1. α-Ga$_4$GeO$_8$, -3% uniaxial deformation along [010]: MACE-MPA-0 (machine-learned potential) strain energy 8.559 meV per atom, uniaxial stress (+ tensile, − compressive) -8.147 GPa
2. GaVO$_4$ (Cmcm), -1.5% uniaxial deformation along [100]: PET-OMat-S+D3(BJ) (machine-learned potential) strain energy 1.555 meV per atom, uniaxial stress (+ tensile, − compressive) -2.790 GPa
3. Sn$_3$Si$_6$C (Imm2), +0.5% (001) biaxial strain: r2SCAN strain energy 0.481 meV per atom, mean in-plane stress σ$_∥$ (positive = tensile) 0.696 GPa
4. γ′-TaCo$_3$, -3% uniaxial deformation along [111]: PET-OMAD-S (machine-learned potential) strain energy 15.04 meV per atom, uniaxial stress (+ tensile, − compressive) -14.31 GPa
5. Bi$_2$GeO$_5$ (Cmc2$_1$), -3.6% uniaxial deformation along [010]: r2SCAN strain energy 6.617 meV per atom, uniaxial stress (+ tensile, − compressive) -3.823 GPa
6. Rb$_2$K$_2$AuBr$_2$Cl (P2/m), +1.2% (001) biaxial strain: LDA strain energy 0.697 meV per atom, mean in-plane stress σ$_∥$ (positive = tensile) 0.276 GPa
7. HfPtGe (Pnma), +1.5% (010) biaxial strain: r2SCAN strain energy 6.614 meV per atom, mean in-plane stress σ$_∥$ (positive = tensile) 4.106 GPa
8. ε-FeSi (P213), -1.5% biaxial strain in the (110) plane: PBEsol strain energy 8.014 meV per atom, mean in-plane stress σ$_∥$ (positive = tensile) -8.071 GPa
9. Mg2LaAs2 (P-3m1), +1.5% biaxial strain in the (0001) plane: PET-MAD-S 1.6 (machine-learned potential) strain energy 3.616 meV per atom, mean in-plane stress σ$_∥$ (positive = tensile) 1.558 GPa
10. HfTiS$_3$Se (Cm), +5.4% shear deformation between [001] and [010]: r2SCAN+D3(BJ) strain energy 11.18 meV per atom, shear stress 3.111 GPa
11. Pt$_5$Ga$_3$ (Pbam), -3% uniaxial deformation along [001], cell otherwise fixed: PET-MAD-S 1.6 (machine-learned potential) strain energy 10.85 meV per atom, uniaxial stress (+ tensile, − compressive) -8.050 GPa
12. FeCuGa$_2$ (P4/mmm), -2.4% uniaxial deformation along [001]: SevenNet-0 (machine-learned potential) strain energy 0.983 meV per atom, uniaxial stress (+ tensile, − compressive) -0.969 GPa
13. Hg$_5$SeTe$_4$ (I-4m2), +3.6% shear deformation between [001] and [110]: PBEsol strain energy 2.646 meV per atom, shear stress 0.705 GPa
14. GaSc$_2$N$_3$ (Cmcm), +3% (100) biaxial strain: PET-OMAD-S+D3(BJ) (machine-learned potential) strain energy 17.57 meV per atom, mean in-plane stress σ$_∥$ (positive = tensile) 7.657 GPa
15. Mg$_3$Y$_4$Sn (R-3m), -2.4% uniaxial deformation along [11-20], cell otherwise fixed: PET-OMAD-S (machine-learned potential) strain energy 4.489 meV per atom, uniaxial stress (+ tensile, − compressive) -2.366 GPa
16. Ge$_2$SeTe, ultrathin sheet, +3% uniaxial strain along the shortest lattice vector, other dimensions fixed: LDA strain energy 6.172 meV per atom, in-plane uniaxial stress (+ tensile, − compressive) 1.601 N/m
17. Ba$_4$SnGe$_3$O$_{12}$ (P1), -1% (001) biaxial strain: r2SCAN strain energy 1.428 meV per atom, mean in-plane stress σ$_∥$ (positive = tensile) -1.093 GPa
18. W3Pb (Pm-3n), +0.5% biaxial strain in the (111) plane: EAM (force field) strain energy 1.111 meV per atom, mean in-plane stress σ$_∥$ (positive = tensile) 1.853 GPa
19. MgHg$_5$Te$_6$ (P3m1), +1% uniaxial deformation along [11-20]: PBEsol strain energy 0.329 meV per atom, uniaxial stress (+ tensile, − compressive) 0.335 GPa
20. Sr$_2$AlNbO$_6$ (Fm-3m), +2.25% (111) biaxial strain: PET-OMat-S (machine-learned potential) strain energy 12.99 meV per atom, mean in-plane stress σ$_∥$ (positive = tensile) 7.352 GPa
21. NaLiGeTeO$_6$ (R3), -2% (0001) biaxial strain: PET-MAD-S 1.6 (machine-learned potential) strain energy 10.31 meV per atom, mean in-plane stress σ$_∥$ (positive = tensile) -7.336 GPa
22. Au$_2$Co$_2$TeO$_6$ (C2/m), +4.5% (010) biaxial strain, out-of-plane dimension fixed: CHGNet 0.3.0 (machine-learned potential) strain energy 26.05 meV per atom, mean in-plane stress σ$_∥$ (positive = tensile) 5.638 GPa
23. AuPTe (Cm), +2.4% uniaxial deformation along [010]: PBEsol strain energy 4.556 meV per atom, uniaxial stress (+ tensile, − compressive) 2.741 GPa
24. Si (C2/m), +1.2% (010) biaxial strain: Stillinger-Weber (force field) strain energy 3.147 meV per atom, mean in-plane stress σ$_∥$ (positive = tensile) 1.957 GPa
25. Ni$_3$In$_4$Sn (P4mm), +2.25% uniaxial deformation along [110]: PBEsol strain energy 2.580 meV per atom, uniaxial stress (+ tensile, − compressive) 2.140 GPa
26. Sr2ZrTaO6 (Fm-3m), -1.5% uniaxial strain along [110]: PET-OMat-S (machine-learned potential) strain energy 1.547 meV per atom, uniaxial stress (+ tensile, − compressive) -2.334 GPa
27. La2YScO6 (P-6m2), -3% uniaxial strain along [0001]: AM05 strain energy 17.63 meV per atom, uniaxial stress (+ tensile, − compressive) -9.644 GPa
28. SnGe$_4$Si$_7$ (P3m1), +3% (0001) biaxial strain: vdW-DF2 strain energy 17.02 meV per atom, mean in-plane stress σ$_∥$ (positive = tensile) 3.659 GPa
29. Cd5SSeTe3 (R3m), +1.5% biaxial strain in the (0001) plane: Stillinger-Weber (force field) strain energy 3.980 meV per atom, mean in-plane stress σ$_∥$ (positive = tensile) 1.367 GPa
30. CdO (Fm-3m), +1% (110) biaxial strain: r2SCAN strain energy 1.740 meV per atom, mean in-plane stress σ$_∥$ (positive = tensile) 2.128 GPa, mean density of states in a window of roughly ±0.2 eV centred on E$_F$ 0.047 states/eV per atom
31. SrCaMg$_4$Al$_4$N$_8$ (P1), +1.5% (001) biaxial strain: vdW-DF2 strain energy 4.252 meV per atom, mean in-plane stress σ$_∥$ (positive = tensile) 3.586 GPa
32. BaSr3O8 (Fmmm), -2% uniaxial strain along [001]: PBEsol strain energy 4.074 meV per atom, uniaxial stress (+ tensile, − compressive) -4.123 GPa